Calculated properties

formula	space group	system	method	remark	result
ZnFeLa₂C	P4/mmm, tetragonal	substitutional Ga impurity at the Zn site, with 25% gallium	r²SCAN	-	average DOS within approximately ±0.4 eV of the Fermi level 0.709 states/eV per atom; spin polarization P close to the Fermi level -12.64 %; net spin magnetisation per cell 4.249 Bohr magnetons; largest atomic spin magnetic moment 1.692 Bohr magnetons
Ni₇Nb₂ (001)	C2/m, monoclinic	film thickness 5.9 Å	HSE	doubtful: it includes the strain energy of another functional's geometry	surface energy 2.50 J/m^2
Zn4S2SeTe	I-4	neutral S-on-Se antisite, 32-atom cell, from the pure elements	HSE	doubtful: it includes the strain energy of another functional's geometry	formation energy E_f -0.09 eV
A-site-ordered perovskite Mn₄Cu₃CaO₁₂	-	neutral vacancy on the O sublattice, 40-atom simulation cell	r²SCAN	-	average displacement of first-nearest-neighbor atoms away from the defect site 0.036 angstrom; largest displacement magnitude among host-lattice atoms 0.159 angstrom
CaNi4Sn2	I4/mcm	Bi substituting for Sn, 1 in 8	HSE03	-	average DOS within approximately ±0.4 eV of the Fermi level 0.437 states/eV per atom
LaTiO3	C2/m	(001) surface, 5.8 Å film	AM05	-	E_vac − E_CBM 1.55 eV
BiAgSF₂ (100)	Cmcm, orthorhombic	film thickness 3.8 Å	PET-MAD-S 1.6 (machine-learned potential)	-	surface energy 0.21 J/m^2
Ba6Sr8Ca	R-3	(10-11) surface, 8.6 Å film	r²SCAN	-	calculated bandgap energy 0.00 eV
Al₄CuMo	P4/mmm, tetragonal	substitutional vanadium impurity at the Mo site, 1 in every 4 substituted	HSE	-	energy of substitution -0.65 eV
Ga₂Ba₄O	P2₁/m, monoclinic	neutral vacancy on the Ga sublattice (6-fold site), 28-atom simulation cell	r²SCAN	-	average displacement of first-nearest-neighbor atoms away from the defect site 0.223 angstrom; largest displacement magnitude among host-lattice atoms 0.234 angstrom
Ru3Ir2	P-6m2	Au substituting for Ir (site 1 of 2), 6.25% Au	HSE	-	average DOS within approximately ±0.4 eV of the Fermi level 0.675 states/eV per atom
Zn₄Au₂Mg₃	C2/m, monoclinic	substitutional Li impurity at the Zn site (next to 2 Au, 6 Mg and 2 Zn), 1 in every 16 substituted	HSE12s	-	average DOS within approximately ±0.4 eV of the Fermi level 0.265 states/eV per atom
Ga₄AsSb₃	Cm, monoclinic	neutral vacancy on the As sublattice (site 1 of 2), 32-atom simulation cell, with respect to the elemental phases	WC	doubtful: it includes the strain energy of another functional's geometry	formation energy E_f 2.68 eV
CuIr₂Sr₂Si₃ (010)	Amm2, orthorhombic	film thickness 10.5 Å	r2SCAN+SOC	-	calculated bandgap energy 0.00 eV
MoNbTa₂B₄	Amm2, orthorhombic	neutral interstitial He, 24-atom simulation cell, with respect to the elemental phases	r2SCAN+SOC	doubtful: it includes the strain energy of another functional's geometry	formation energy E_f 6.18 eV
PtFeTi₂Sb₂ (110)	I4̄2d, tetragonal	film thickness 6.4 Å	GGA-PBEsol	-	surface energy 1.79 J/m^2